Simulation summary

## K₂MgCl₂I₂ (space group I4/mmm, No. 139), at 1 GPa
GGA-PBEsol results
volume: 29.7 A^3/atom